When CrH7K3 (Fmm2) is calculated with r²SCAN, the conduction-band density-of-states effective mass is 1.7 m₀, the 300 K effective density of conduction-band states NC is 5.4e+19 cm^-3, the gap to the next-higher conduction band in the same spin channel is 0.32 eV, the density of states effective mass of holes is 31 m₀, the NV (300 K) is 4.4e+21 cm^-3 and the valence-band separation Ev1 − Ev2 within the VBM spin channel is 0.00 eV.
We ran r2SCAN+rVV10 on K2S2Se (Cmc21) and found that its conduction-band density-of-states effective mass is 1.1 m₀, its 300 K effective density of conduction-band states NC is 2.8e+19 cm^-3, its E_CB2 − E_CB1 is 0.81 eV, its effective mass of holes is 2.7 m₀, its density of states effective mass of holes is 4.1 m₀ and its NV (300 K) is 2.1e+20 cm^-3.
When Cu2KP2Rb3 (Pm) is calculated with r2SCAN+rVV10, the conduction-band density-of-states effective mass is 0.47 m₀, the 300 K effective density of conduction-band states NC is 8.1e+18 cm^-3, the E_CB2 − E_CB1 is 0.36 eV, the effective mass of holes is 3.3 m₀, the density of states effective mass of holes is 2.9 m₀ and the NV (300 K) is 1.3e+20 cm^-3.
When CsTlVCl6 (C2) is calculated with r2SCAN+U+rVV10, the conduction-band density-of-states effective mass is 9.5 m₀, the 300 K effective density of conduction-band states NC is 7.4e+20 cm^-3, the gap to the next-higher conduction band in the same spin channel is 0.03 eV, the opposite-spin CB edge relative to the overall CB minimum is 0.90 eV, the effective mass of holes is 1.6 m₀ and the density of states effective mass of holes is 3.1 m₀.
We ran r2SCAN+rVV10 on C2H5Cl3O (Pca21) and found that its conduction-band density-of-states effective mass is 10 m₀, its 300 K effective density of conduction-band states NC is 8.2e+20 cm^-3, its E_CB2 − E_CB1 is 0.00 eV, its effective mass of holes is 36 m₀, its density of states effective mass of holes is 25 m₀ and its NV (300 K) is 3.2e+21 cm^-3.
When CrF6Na (Pnma) is calculated with r2SCAN+U, the conduction-band density-of-states effective mass is 9.1 m₀, the 300 K effective density of conduction-band states NC is 6.9e+20 cm^-3, the gap to the next-higher conduction band in the same spin channel is 0.00 eV, the opposite-spin CB edge relative to the overall CB minimum is 0.90 eV, the effective mass of holes is 27 m₀ and the density of states effective mass of holes is 21 m₀.
We ran r²SCAN on FrO8P3 (P-3) and found that its conduction-band density-of-states effective mass is 0.48 m₀, its 300 K effective density of conduction-band states NC is 8.5e+18 cm^-3, its E_CB2 − E_CB1 is 1.63 eV, its effective mass of holes is 4.1 m₀, its density of states effective mass of holes is 6.5 m₀ and its NV (300 K) is 4.1e+20 cm^-3.
We ran r²SCAN on CsGaO8Se2 (P-3) and found that its conduction-band density-of-states effective mass is 0.63 m₀, its 300 K effective density of conduction-band states NC is 1.2e+19 cm^-3, its E_CB2 − E_CB1 is 1.19 eV, its effective mass of holes is 4.4 m₀, its density of states effective mass of holes is 6.6 m₀ and its NV (300 K) is 4.3e+20 cm^-3.